Simulation summary

Q: What does r2SCAN+rVV10 give for 1,3-dimethylimidazol-2-ylidene adsorbed on hydroxylated monoclinic HfO2(-111), with 2.3 terminal OH and 2.3 bridging OH per nm² (intact molecule, surface coverage 0.76 nm^-2)?
A: The shortest C_ads–Hf_surf bond distance is 2.49 angstrom and the largest adsorption-induced change in C-N bond length is 0.012 angstrom.